DFT results

Within HISS, L21 MnCo2Si is found to have a density of states within about 0.4 eV of the Fermi level of 0.305 states/eV per atom and a largest spin moment on one atom of 3.612 μB. In experiments on MnCo2Si (Fm-3m), the ordered moment is 3.6 μB (L21, for Mn).
Within hybrid DFT (HSE06), Au substituting for Ni in Mg2Ni3B (space group R-3m) (1 in 12) is found to have a density of states within about 0.4 eV of the Fermi level of 0.287 states/eV per atom.
trigonal HfZr2Ru9C3 (space group P-3m1, no. 164) was studied in DFT-PBEsol, where its density of states within about 0.4 eV of the Fermi level equals 0.331 states/eV per atom and its energy of mixing from HfRu3C and ZrRu3C in the Pm-3m structure equals 0.095 meV/atom.
tetragonal TaTiW2Mo2 (space group I4/mmm, no. 139) was studied in DFT-PBEsol, where its density of states within about 0.4 eV of the Fermi level equals 0.776 states/eV per atom, its shear modulus (Hill average) equals 86.64 GPa, its Young's modulus (Hill average) equals 233.3 GPa, its highest zone-centre vibration of the computed cell equals 295.5 cm⁻¹, its energy of mixing from TaW3Mo2 and TaTi3Mo2 in the P4/mmm structure equals -50.42 meV/atom and its Poisson's ratio (Hill average) equals 0.347.
VRh3 (space group Pm-3m) was studied in DFT-PBEsol, where its density of states within about 0.4 eV of the Fermi level equals 0.737 states/eV per atom.
hexagonal Zr6RuInSi (space group P-6, no. 174) was studied in DFT (LDA), where its density of states within about 0.4 eV of the Fermi level equals 1.026 states/eV per atom.
Within hybrid DFT (HSE06), ScMnGe (space group Pnma) (remark: not the ground state) is found to have a density of states within about 0.4 eV of the Fermi level of 0.364 states/eV per atom, a spin polarisation near the Fermi level of -67.12 % and a largest spin moment on one atom of 4.189 μB.
Within hybrid DFT (HSE06), rhombohedral Sc3Pd2 (space group R-3, no. 148) is found to have a density of states within about 0.4 eV of the Fermi level of 0.793 states/eV per atom.
A substitutional cadmium impurity at the indium site (site 1 of 2) in hexagonal Ag2In (space group P-62m, no. 189) (substituted fraction x = 1/9) was studied in r²SCAN+SOC (remark: doubtful: the k-mesh, or the interpolation on it, may be too coarse), where its density of states within about 0.4 eV of the Fermi level equals 0.245 states/eV per atom.
Within DFT (r2SCAN), rhombohedral SiTe (space group R-3m, no. 166) (remark: doubtful) is found to have a density of states within about 0.4 eV of the Fermi level of 0.230 states/eV per atom.
Sr2MgAu3Ga4 (space group P-4m2) was studied in DFT-PBEsol, where its density of states within about 0.4 eV of the Fermi level equals 0.486 states/eV per atom.
A substitutional iron impurity at the nickel site in cubic Ni3Ga7 (space group Im-3m, no. 229) (substituted fraction x = 1/12) was studied in HSE12s, where its density of states within about 0.4 eV of the Fermi level equals 0.236 states/eV per atom.
Within r²SCAN+D3(BJ), tetragonal LaRhPdGa2 (space group P4/nmm, no. 129) is found to have a density of states within about 0.4 eV of the Fermi level of 0.499 states/eV per atom.
Within DFT-PBEsol, tetragonal La2NiAu3Ge4 (space group P-4m2, no. 115) is found to have a density of states within about 0.4 eV of the Fermi level of 0.474 states/eV per atom.
A substitutional selenium impurity at the phosphorus site (5-fold site) in orthorhombic Ca2Ni4ZnP3 (space group C222, no. 21) (substituted fraction x = 1/9) was studied in HSE12s, where its density of states within about 0.4 eV of the Fermi level equals 0.301 states/eV per atom.
CoPdSb2 (space group P-3m1) was studied in DFT (LDA), where its density of states within about 0.4 eV of the Fermi level equals 0.627 states/eV per atom.